DFT results

compound	space group	method	result
2H-WS2	-	DFT-HSE06	least vertical distance from the electrons' band to the next, near its edge, in HSE06, up to 5 eV 0.00 eV
SiSe	C2/m	DFT-HSE06	least vertical distance from the electrons' band to the next, near its edge, in HSE06, up to 5 eV 1.27 eV
rock-salt SrTe	Fm-3m	DFT-HSE06	least vertical distance from the electrons' band to the next, near its edge, in HSE06, up to 5 eV 2.27 eV; greater of the two carriers' density-of-states masses in HSE06 0.884 mₑ
Ca3Ge2P4	P21/c	DFT-HSE06	least vertical distance from the electrons' band to the next, near its edge, in HSE06, up to 5 eV 0.00 eV
Sn(SCN)2	P-1	DFT-HSE06	least vertical distance from the electrons' band to the next, near its edge, in HSE06, up to 5 eV 0.52 eV; mean mass of the heavier carrier in HSE06 1.43 mₑ
Ba2VN3	Cmce	DFT-HSE06	least vertical distance from the electrons' band to the next, near its edge, in HSE06, up to 5 eV 0.10 eV; mean mass of the heavier carrier in HSE06 1.64 mₑ
ZrAuIn	F-43m	DFT-HSE06	least vertical distance from the electrons' band to the next, near its edge, in HSE06, up to 5 eV 1.20 eV
Sn5W8O22	P6_3/m	DFT-HSE06	least vertical distance from the electrons' band to the next, near its edge, in HSE06, up to 5 eV 0.00 eV
defect chalcopyrite CdIn2Se4	-	DFT-HSE06	least vertical distance from the electrons' band to the next, near its edge, in HSE06, up to 5 eV 1.78 eV
Tl4SnSe4	P2_1/c	DFT-HSE06	least vertical distance from the electrons' band to the next, near its edge, in HSE06, up to 5 eV 0.00 eV
Cd2SnGeP4	I-4	DFT-HSE06	least vertical distance from the electrons' band to the next, near its edge, in HSE06, up to 5 eV 0.66 eV
PbAl2S4	I422	DFT-HSE06	least vertical distance from the electrons' band to the next, near its edge, in HSE06, up to 5 eV 0.63 eV